PBEsol ΔSCF on r2SCAN+rVV10 geometries predicts that an Al atom (in AlCl2; bonded to 2 Cl, and to N and Ti of the surface) of the adsorbed product of the step AlCl3 → AlCl2* + Cl* on bare TiN(100) (coverage 0.86 per nm²) (remark: not checked against measurements; the product may have lower forms) has a work-function-corrected Al 2p3/2 binding energy shift vs. Al with 3 bonded Cl neighbours in AlCl3 vapour (Φ of the adsorbate-free surface added) of -6.06 eV.